First-principles data

Task: estimate the PBEsol on HSE06 geometries result for interstitial Ru in 4H-SiC (P63mc) (4H polytype, charge -1, spin 1/2, about C1 symmetry, nucleus: Si with 4 C at 1.76 to 1.90 Å, 3.81 Å from the atom with the most spin) (remark: the isotropic part lacks core polarization).
Answer: isotropic ²⁹Si hyperfine coupling a -32.4 MHz and axial ²⁹Si hyperfine coupling b (A∥ = a + 2b) -2.05 MHz